Simulation summary

formula  symmetry  functional  formation energy [eV/atom]
Ga5In2P3Sb4  #160  DFT-r2SCAN  -0.28